| formula | space group | theory | remark | net magnetic moment [μB/atom] |
|---|---|---|---|---|
| Cd2 O4 Pb1 | Pbam, No. 55 | r2SCAN | - | 0.00 |
| Ba24 Cr7 Mo1 O48 | Cm, No. 8 | r2SCAN | - | 0.00 |
| C2 Ge1 Hf1 Ta2 | P6$_3$/mmc, No. 194 | r2SCAN | - | 0.00 |
| In1 O9 V3 | C2/c, No. 15 | r2SCAN+rVV10 | - | 0.00 |
| scheelite-type praseodymium orthoarsenate | - | r2SCAN | 4f moments left out | 0.00 |
| Cd4 Mg8 S15 Te1 Zn4 | Cm, No. 8 | r2SCANh | - | 0.00 |
| Ga1 O3 Rb3 | C2/m, No. 12 | r2SCAN | - | 0.00 |
| Al3 Pd5 | Pbam, No. 55 | r2SCAN | - | 0.00 |
| Ca2 Mn1 Pt2 | Immm, No. 71 | r2SCAN | - | 0.00 |
| Be1 N4 Si2 Zn1 | I$\bar{4}$, No. 82 | HSE06+D3 | - | 0.00 |
| HfFeAl | Cmcm | r2SCAN | - | 0.48 |
| As2 Cu1 Tm1 | P4/nmm, No. 129 | r2SCAN | 4f moments left out | 0.00 |